{"compound": "yttrium gallium germanide (YGaGe)", "space_group": "I4₁md", "method": "r2SCAN+rVV10", "planar-surface α_s [%]": 43, "localized surface plasmon resonance quality factor −ε_1/ε_2 at 555 nm": 0.10, "reflectance R at λ = 555 nm [%]": 53, "visible light transmittance of a film 10 nm thick [%]": 25, "555 nm reflectivity contrast between light polarizations [points]": 11, "middle principal plasma frequency normalised by the highest": 0.97}
{"compound": "beryllium vanadium oxide (BeV₂O₆)", "space_group": "I4̄2d", "method": "DD-r2SCANH", "theoretical band gap [eV]": 5.50}
{"compound": "Ge₄Te₂SeS", "space_group": "Cm", "method": "r2SCAN with independent particles and HSE06's gap", "theoretical maximum solar cell efficiency for a film 100 nm thick [%]": 23.8}
{"compound": "Si(NH2)F3", "space_group": "C2221", "method": "DFT-HSE06", "theoretical E_g (direct) [eV]": 8.91}
{"compound": "Na2PbTeO6", "space_group": "R-3", "method": "DFT-r2SCAN", "magnetic moment per atom [μB per atom]": 0.00}
{"compound": "lanthanum tin selenide (La₄SnSe₃)", "space_group": "Pm3̄m", "method": "r2SCAN+rVV10", "enthalpy of formation [eV per atom]": -1.95}
{"compound": "PbSeO3", "space_group": "P21/m", "method": "G0W0 with spin-orbit coupling", "theoretical band gap [eV]": 4.39, "lab value": "band gap = 3.17 eV"}
{"compound": "lanthanum thallium nitride (La₃TlN)", "space_group": "Pm3̄m", "method": "phonons alone in r2SCAN, at 300 K", "electronic mean free path ℓ at T = 300 K [nm]": 6.5}